Formula	System	Method	Remark	Isotropic C-13 hyperfine coupling of the atom with the most spin (charge state -2) [MHz]
vacancy on the Si sublattice near the nitrided SiO$_{2}$/4H-SiC interface on the polar faces	6.4 Å into the 4H-SiC from interface 2, the C face, (000-1), of 4H-SiC against nitrided SiO2, at a site bonded to 4 C	HSE06	one site in one model; this method missed its lab check	62.6